Computed values

r²SCAN predicts that kawazulite (Bi2Te2Se) has a hole mass (harmonic mean over directions) of 0.181 m_e.